r²SCAN gives C$_{2}$CuNa (P4/mmm) (uniaxial strain ∥ [100]: +0.5%) (remark: doubtful) a mean high-frequency relative permittivity of 4.533 and a static refractive index n(0) averaged over directions of 2.129. r²SCAN+D3(BJ) predicts that SrAlInSnO6 (R3) (+1% biaxial strain in the (11-20) plane) has a mean high-frequency relative permittivity of 3.197 and a static refractive index n(0) averaged over directions of 1.788. SOGGA gives CaZrHf2O7 (C2) a mean high-frequency relative permittivity of 3.822 and a static refractive index n(0) averaged over directions of 1.955. AK13 predicts that Al$_{2}$SeSi (I-42d) has a mean high-frequency relative permittivity of 7.511 and a static refractive index n(0) averaged over directions of 2.741. GGA-PBEsol predicts that ordered Sc$_{0.25}$Ga$_{0.25}$Al$_{0.5}$N (P4mm) (remark: doubtful) has a mean high-frequency relative permittivity of 9.641, a mean phonon thermal conductivity κ$_{ph}$ at a temperature of 300 K of 7.985 W m-1 K-1, a lattice thermal conductivity perpendicular to the c axis at room temperature of 9.011 W m-1 K-1, a κ$_{L}$ along the c axis at room temperature of 5.932 W m-1 K-1, an isotropic average of the lattice thermal conductivity tensor at room temperature in the absence of isotopic disorder of 7.996 W m-1 K-1 and a static refractive index n(0) averaged over directions of 3.105. r²SCAN predicts that GaO$_{6}$SSb (P312) has a mean high-frequency relative permittivity of 5.377 and a static refractive index n(0) averaged over directions of 2.319. GGA-PBEsol gives Li4BaAs2 (R-3m) (remark: doubtful) a mean high-frequency relative permittivity of 9.214 and a static refractive index n(0) averaged over directions of 3.035. GGA-PBEsol gives CsH$_{2}$KPd (I4mm) (remark: doubtful) a mean high-frequency relative permittivity of 5.341 and a static refractive index n(0) averaged over directions of 2.311. r²SCAN predicts that KTaO3 (Pm-3m) (started as Pm-3m) has a mean high-frequency relative permittivity of 4.909, a static refractive index n(0) averaged over directions of 2.216 and a birefringence Δn (n$_{e}$ − n$_{o}$) of 0.000. Measurements on it find an electronic permittivity of 4.592 and a refractive index of 2.24 (cubic perovskite, single crystal, paraelectric phase). GGA-PBEsol predicts that Cd2AlNO2 (Cmc21) (remark: doubtful) has a mean high-frequency relative permittivity of 5.604 and a static refractive index n(0) averaged over directions of 2.367. GGA-PBEsol gives AgAl$_{3}$As$_{2}$Te$_{2}$ (P-4m2) ((100) biaxial strain, ε = -1.6%) (remark: doubtful) a mean high-frequency relative permittivity of 9.540 and a static refractive index n(0) averaged over directions of 3.089. GGA-PBEsol predicts that Mg2TaN3 (Cmc21) has a mean high-frequency relative permittivity of 5.328 and a static refractive index n(0) averaged over directions of 2.308. EV93 predicts that Cl$_{2}$La$_{2}$SSe (Pmn2$_{1}$) has a mean high-frequency relative permittivity of 6.228 and a static refractive index n(0) averaged over directions of 2.496. GGA-PBEsol gives ordered Cs$_{1.5}$Rb$_{0.5}$CuP (Pm) (remark: doubtful) a mean high-frequency relative permittivity of 7.217 and a static refractive index n(0) averaged over directions of 2.686. r²SCAN+D3(BJ)-ATM predicts that monoclinic aluminium niobate ((001) biaxial strain, ε = +1%) has a mean high-frequency relative permittivity of 3.909 and a static refractive index n(0) averaged over directions of 1.977. GGA-PBEsol gives HfO$_{8}$Sn$_{3}$ (P2) a mean high-frequency relative permittivity of 4.716 and a static refractive index n(0) averaged over directions of 2.172.